Simulation summary

* zinc-blende CdTe (space group F-43m), Pb on Cd's site, net spin 0 μB at charge +2 and 1 μB at charge +1: DFT-r2SCAN (remark: one charge would lose its carrier to a band; such energies were too low in their lab check) photon energy of vertical emission on electron capture at charge +2, if radiative 1.13 eV
* monoclinic HfO2 (space group P2_1/c), tungsten at an interstitial site, overall spin moment 0 μB when the defect charge is +2, 1 μB when it is +1: DFT-HSE06 (remark: such energies were too low in their lab check) photon energy of vertical emission on electron capture at charge +2, if radiative 0.42 eV, vertical photoionisation energy for electron release from charge state +1 3.10 eV
* wurtzite GaN (space group P63mc), interstitial Ta, net spin 1 μB at charge +4 and 0 μB at charge +3, in a metastable form at charge +4: DFT-r2SCAN (remark: the same atoms are lower as another defect; an unsure charge correction; such energies were too low in their lab check) photon energy of vertical emission on electron capture at charge +4, if radiative 1.43 eV, vertical excitation energy from the VBM to the defect level, initial charge state +4 0.93 eV
* diamond cubic Si (space group Fd-3m), Bi on Si's site next to interstitial C, net spin 1 μB at charge 0 and 0 μB at charge -1: DFT-r2SCAN (remark: such energies were too low in their lab check) photon energy of vertical emission on electron capture at charge 0, if radiative 0.14 eV, vertical photoionisation energy for electron release from charge state -1 0.30 eV, vertical transition energy for radiative hole capture, initial charge state -1 0.47 eV, vertical excitation energy from the VBM to the defect level, initial charge state 0 0.63 eV
* β-Si3N4 (space group P63/m), Ti on Si's site next to interstitial H, net spin 0 μB at charge +1 and 1 μB at charge 0, in a metastable form at charge 0: DFT-r2SCAN (remark: such energies were too low in their lab check) photon energy of vertical emission on electron capture at charge +1, if radiative 1.83 eV, vertical photoionisation energy for electron release from charge state 0 3.31 eV, vertical transition energy for radiative hole capture, initial charge state 0 1.68 eV, vertical excitation energy from the VBM to the defect level, initial charge state +1 3.16 eV
* 4H-CSi, germanium-for-silicon substitution next to an aluminum-for-silicon substitution, h-site Si next to h-site Si, N↑ − N↓ equivalent to 1 μB with defect charge 0 and 0 μB with defect charge -1: HISS (remark: the pair isn't bound at some charges; such values missed their lab check) photon energy of vertical emission on electron capture at charge 0, if radiative 2.87 eV, vertical excitation energy from the VBM to the defect level, initial charge state 0 0.81 eV
* baddeleyite (O2Zr), selenium-for-oxygen substitution, O site with Zr coordination number 3 and average bond distance 2.09 Å, supercell moment 0 μB for charge +4, 1 μB for charge +3, metastable atomic arrangement for charge +4: DFT-HSE06 (remark: it has rearranged away from the named sites; one charge is never the lowest (negative U); such energies were too low in their lab check) photon energy of vertical emission on electron capture at charge +4, if radiative 1.60 eV, vertical photoionisation energy for electron release from charge state +3 5.21 eV
* anatase O2Ti (space group I4_1/amd), vanadium-for-titanium substitution, overall spin moment 0 μB when the defect charge is +1, 1 μB when it is 0: DFT-r2SCAN (remark: the host also self-traps holes; such energies were too low in their lab check) vertical transition energy for radiative hole capture, initial charge state 0 1.06 eV
* cubic diamond (C), substitutional tungsten impurity, overall spin moment 1 μB when the defect charge is +1, 2 μB when it is 0: DD-r²SCAN (remark: such values missed their lab check) photon energy of vertical emission on electron capture at charge +1, if radiative 4.23 eV, vertical photoionisation energy for electron release from charge state 0 4.38 eV, vertical transition energy for radiative hole capture, initial charge state 0 1.21 eV, vertical excitation energy from the VBM to the defect level, initial charge state +1 1.36 eV
* α-Al2O3 (space group R-3c), copper at an interstitial site, overall spin moment 2 μB when the defect charge is +3, 1 μB when it is +2: DFT-r2SCAN (remark: such energies were too low in their lab check) photon energy of vertical emission on electron capture at charge +3, if radiative 5.48 eV, vertical excitation energy from the VBM to the defect level, initial charge state +3 1.67 eV
* AlN, palladium-for-aluminum substitution, overall spin moment 2 μB when the defect charge is -1, 1 μB when it is -2: HISS (remark: such values missed their lab check) photon energy of vertical emission on electron capture at charge -1, if radiative 2.00 eV, vertical photoionisation energy for electron release from charge state -2 3.40 eV, vertical transition energy for radiative hole capture, initial charge state -2 3.22 eV, vertical excitation energy from the VBM to the defect level, initial charge state -1 4.62 eV
* beta-Ga2O3 (space group C2/m), interstitial H next to interstitial O, net spin 1 μB at charge +2 and 0 μB at charge +1: DD-r²SCAN (remark: the pair isn't bound at some charges; such values missed their lab check) photon energy of vertical emission on electron capture at charge +2, if radiative 2.15 eV
* zinc-blende GaP (space group F-43m), vacancy of P, net spin 1 μB at charge +2 and 0 μB at charge +1: DFT-r2SCAN (remark: one charge is never the lowest (negative U); one charge would lose its carrier to a band; such energies were too low in their lab check) photon energy of vertical emission on electron capture at charge +2, if radiative 1.49 eV, vertical excitation energy from the VBM to the defect level, initial charge state +2 0.36 eV
* zinc-blende SZn, titanium-for-zinc substitution, overall spin moment 0 μB when the defect charge is +2, 1 μB when it is +1: HISS (remark: such values missed their lab check) photon energy of vertical emission on electron capture at charge +2, if radiative 2.85 eV, vertical excitation energy from the VBM to the defect level, initial charge state +2 1.07 eV
* alpha-quartz O2Si (space group P3_221), vacant oxygen site next to a carbon-for-silicon substitution, total magnetic moment 0 μB for q = +2 and 1 μB for q = +1, metastable configuration at q = +2: DFT-HSE06 (remark: one charge is never the lowest (negative U); such energies were too low in their lab check) photon energy of vertical emission on electron capture at charge +2, if radiative 1.93 eV, vertical photoionisation energy for electron release from charge state +1 7.03 eV, vertical transition energy for radiative hole capture, initial charge state +1 0.79 eV, vertical excitation energy from the VBM to the defect level, initial charge state +2 5.89 eV
* MgO, silver-for-magnesium substitution, overall spin moment 2 μB when the defect charge is +1, 1 μB when it is 0: DD-r²SCAN (remark: such values missed their lab check) photon energy of vertical emission on electron capture at charge +1, if radiative 4.80 eV, vertical photoionisation energy for electron release from charge state 0 7.24 eV, vertical transition energy for radiative hole capture, initial charge state 0 1.38 eV, vertical excitation energy from the VBM to the defect level, initial charge state +1 3.82 eV